[r2SCAN+rVV10 with HSE06 band edges] cubic LiI (100)/hexagonal CdSe (10-10) heterojunction: valence band offset E_v(film) − E_v(substrate) = -0.521 eV, conduction band offset E_c(film) − E_c(substrate) = 2.99 eV
[r2SCAN+rVV10 with HSE06 band edges] P-3m1 MgBr2(0001) on F-43m GaAs(110), fit 3: valence band offset E_v(film) − E_v(substrate) = -2.75 eV, conduction band offset E_c(film) − E_c(substrate) = 1.41 eV
[r2SCAN+rVV10 with HSE06 band edges] orthorhombic SiS2 (010)/cubic CaF2 (110) heterojunction: valence band offset E_v(film) − E_v(substrate) = 2.00 eV, conduction band offset E_c(film) − E_c(substrate) = -3.62 eV
[r2SCAN+rVV10 with HSE06 band edges] R-3m RbErO2(10-14) on Cmcm Gd3NbO7(100) (remark: 4f levels left out): valence band offset E_v(film) − E_v(substrate) = 1.11 eV, conduction band offset E_c(film) − E_c(substrate) = 1.94 eV